Simulation summary

hexagonal Pt₂Ge(101̄1) on a hexagonal AlN(101̄0) substrate; r2SCAN+rVV10 (remark: this method failed a lab check: work of separation); work of separation: 2.39 J m⁻²
cubic GaP(110) on an orthorhombic Sb₂S₃(101) substrate, coincidence cell 2; r2SCAN+rVV10; work of separation: 0.795 J m⁻²; shortest interatomic distance across the interface: 2.31 angstrom; interface dipole potential step ΔV: -0.000739 eV